Computed values

ferroelectric orthorhombic HfO₂, zirconium incorporated on the hafnium sublattice paired with yttrium incorporated on the hafnium sublattice, q = 0, S = 1/2, approximately C1 symmetry by HSE06 hybrid DFT (remark: the electron may be partly the host's own) => net spin magnetization summed over all Hf sites -0.04 electrons, net spin magnetization summed over all O sites 1.04 electrons, net spin magnetization summed over all Y sites 0.00 electrons, net spin magnetization summed over all Zr sites 0.00 electrons